PET-OMat-S (machine-learned potential) run on Mn5FeSn2 (space group Amm2), -2% uniaxial strain along [010] finished: cell volume per atom = 13.0 Å^3/atom
PBE+D3(BJ) run on AlB3N4 (space group Imm2), at 1 GPa finished: effective mass of electrons = 0.59 m0
LDA run on trigonal NiZnSn2 (space group No. 164) finished: formation energy = -0.11 eV atom⁻¹
HSE06@PBE run on monoclinic Ta3SbN4O4 (space group No. 8) finished: calculated minimum direct band gap = 3.733 eV
PBEsol run on GeO, two-dimensional crystal, with the lattice vectors of NiO (remark: without LO-TO splitting) finished: maximum zone-center phonon frequency (no LO-TO splitting) = 502 cm^-1
PBEsol run on orthorhombic MnFe2Ni9 (space group No. 65), under 3 GPa pressure finished: largest Mn–ligand distance in the first coordination shell = 2.483 Å, volume change = -1.331 %
PBE run on triclinic Zn4SnGeSi2N8 (space group No. 1) finished: orientationally averaged effective hole mass (harmonic average) = 0.627 m0
PBEsol run on tetragonal InGa2Al2As5 (space group No. 119), under biaxial strain of +3% in the (001) plane finished: lattice parameter a = 4.191 Å, unit cell dimension c = 27.88 Å, ρ = 4.632 g cm⁻³, ⟨d_NN⟩ = 2.503 Å, shortest Ga nearest-neighbour distance = 2.489 Å, largest Ga–ligand distance in the first coordination shell = 2.498 Å
PBE+U run on NaMnNiF6 (space group C2/c) finished: magnetization M = 0.67 μB/atom
PBE run on orthorhombic BiVN2F2 (space group No. 65) finished: magnetization M = 0.18 μB/atom
mBJ run on rhombohedral WMoS4 (space group No. 160) finished: effective mass of electrons = 0.75 m0
rVV10 run on cubic PbHfO3, under 5 GPa pressure finished: Hill-averaged shear modulus G_H = 94.30 GPa, Young's modulus E in the Hill approximation = 242.7 GPa, elastic constant C11 = 368.3 GPa, elastic constant C12 = 100.7 GPa, elastic constant C44 = 74.39 GPa